Computed values

## Zr2Ti3Bi2 in C2/m
r2SCAN results
compression modulus: 94 GPa

## La5Ag2In in I4/mcm
r2SCAN results
compression modulus: 42 GPa

## Ba4SrAl6 in P-6m2
r2SCAN results
compression modulus: 29 GPa

## Ba3CrS5 in P6_3/mcm
r2SCAN results
compression modulus: 46 GPa

## MgTa3B8 in P6/mmm
r2SCAN results
compression modulus: 250 GPa

## Ru2CrSi in Fm-3m
r2SCAN results
compression modulus: 273 GPa

## PuC10O2N2H10Cl4 in P-1
r²SCAN+rVV10 results
compression modulus: 19 GPa

## ZrFeP in P4/nmm
r2SCAN results
compression modulus: 167 GPa

## Sc2HfInC in P4/mmm
r2SCAN results
compression modulus: 120 GPa

## C4H6Ag2Mo4N6O13 in P-1
r²SCAN+rVV10 results
compression modulus: 38 GPa

## BaAgBiS3 in P2_1/m
r²SCAN+rVV10 results
compression modulus: 49 GPa

## Nd2Ta2O7Cl2 in C2/m
r2SCAN results
compression modulus: 141 GPa